Crystal & Symmetry & System & Theory & Remark & Surface formation energy [J/m²] & measured \\
\hline
orthorhombic ordered BiTe$_{0.5}$Se$_{2.5}$ (021) & Cmcm, orthorhombic & - & r2SCAN+rVV10 & - & 0.25 & - \\
tetragonal Be$_{2}$PbGeP$_{4}$ (114) & I$\bar{4}$, tetragonal & - & DFT (r2SCAN) & - & 0.80 & - \\
SmCo2Si2 & I4/mmm & (001) facet, no spin & DFT (r2SCAN) & - & 1.72 & - \\
monoclinic Ba$_{2}$GeTe$_{2}$Se$_{2}$ (011) & P2$_{1}$/m, monoclinic & - & r2SCAN+rVV10 & - & 0.38 & - \\
hexagonal Sc$_{5}$Pd$_{3}$ (11$\bar{2}$2) & P6$_{3}$/mcm, hexagonal & - & DFT (r2SCAN) & - & 1.25 & - \\
cubic Co$_{16}$Si$_{15}$P (110) & Fm$\bar{3}$m, cubic & - & DFT (r2SCAN) & - & 0.97 & - \\
tetragonal La$_{2}$TlIn (114) & P4/mmm, tetragonal & - & DFT (r2SCAN) & - & 0.84 & - \\
hexagonal zinc telluride (10$\bar{1}$2) & P6$_{4}$22, hexagonal & - & r2SCAN+rVV10 & - & 0.39 & ZnTe (F-43m): surface energy = 0.56 J/m² ((110) face, fracture energy, fracture experiments) \\
orthorhombic PdAg$_{2}$Se (130) & Cmcm, orthorhombic & - & RPBE & - & 0.14 & - \\
orthorhombic ZnGaPbSb$_{3}$ (107) & Imm2, orthorhombic & - & r2SCAN+rVV10 & - & 0.58 & - \\
CaTiO3 & R3c & (10-14) surface & DFT (r2SCAN) & may be polar & 1.58 & - \\
monoclinic La$_{2}$O$_{2}$(O$_{2}$) & C2/m, monoclinic & (11$\bar{1}$) surface plane & DFT (r2SCAN) & - & 0.72 & - \\